Calculated properties

With r2SCAN with semicore states, we obtain for an O atom (bonded to 1 Ga and 2 Zn at 1.83 to 1.97 Å) in In-Ga-Zn oxide (amorphous, 1:3:6 metal atomic ratio) (quenched structure 4, no defects) (remark: such values missed their lab check; a learned potential made the glass) a C_Q (e²qQ/h) of ¹⁷O of 6.33 MHz.
Calculations on an O atom (bonded to 2 In and 2 Ga; 3.57 Å from the defect) at interstitial H (charge +1; as a hydroxyl; nearest metals Ga at 2.4 Å, In at 2.6 Å, In at 2.7 Å, In at 3.0 Å and Ga at 3.3 Å) in In-Ga-Zn oxide (amorphous, 2:2:1 metal atomic ratio) with r2SCAN (remark: such values missed their lab check; a learned potential made the glass; includes a lasting rearrangement of the glass) yield a C_Q (e²qQ/h) of ¹⁷O of 3.21 MHz and an electric field gradient asymmetry parameter of 0.54.
Calculations on an O atom (of a hydroxyl; neighbours Zn at 1.99 Å (which has 4 O), Zn at 2.04 Å (4 O), Zn at 2.10 Å (5 O); H at 0.966 Å; 0.97 Å from the defect) at interstitial H (charge +1; as a hydroxyl; nearest metals Zn at 2.3 Å, Zn at 2.4 Å, Zn at 2.4 Å, Zn at 2.5 Å and Zn at 2.9 Å) in indium zinc oxide (amorphous, 1 In per 5 Zn) with HSE06 on r2SCAN geometries (remark: such values missed their lab check; a learned potential made the glass; includes a lasting rearrangement of the glass) yield a C_Q (e²qQ/h) of ¹⁷O of -6.32 MHz and an electric field gradient asymmetry parameter of 0.18.
With LAK on r2SCAN geometries, we obtain for an O atom (bonded to 1 In, 1 Ga and 1 Zn at 1.83 to 2.07 Å) in amorphous InGaZnO4 of low density (5.24 g/cm³) (defect-free, quenched sample 5) (remark: such values missed their lab check; a learned potential made the glass) a C_Q (e²qQ/h) of ¹⁷O of 4.61 MHz.